DFT results

Task: estimate the r2SCAN+rVV10 result for KSnCl3 (R-3).
Answer: net moment 0.00 μB/atom

Task: estimate the r2SCAN+rVV10 result for InLi4NaO4 (P2/m, #10).
Answer: volume 9.5 Å³/atom

Q: What does DFT-HSE06 give for AsMg3P (R-3, #148)?
A: The calculated least direct gap is 1.69 eV.

Q: What does a calculation of effective masses (r2SCAN on HSE06+D3's structure, without spin-orbit coupling) give for BaBiK (Pnma, #62)?
A: The mean hole mass is 0.41 mₑ, the density-of-states mass of the electrons is 0.47 mₑ, the electron mass in the lightest direction is 0.20 mₑ, the electron mass in the heaviest direction is 1.11 mₑ, the electrons' distance to the next band at their edge is 0.07 eV and the density-of-states mass of the holes is 0.63 mₑ.

Q: What does DFT-HSE06 give for CsHBr4 (Cm)?
A: The calculated least direct gap is 3.46 eV.

Q: What does DD-r2SCANH with spin-orbit coupling give for O5Sc2Sr3Te (P4/mmm, #123)?
A: The excess of the least direct gap over the band gap by DD-r2SCANH is 0.00 eV.

Task: estimate the r2SCAN+rVV10 result for Hg2Rh (P4/mmm, #123).
Answer: net moment 0.00 μB/atom

Q: What does DFT-HSE06 give for LuOF (P21/c)?
A: The calculated band gap is 6.44 eV.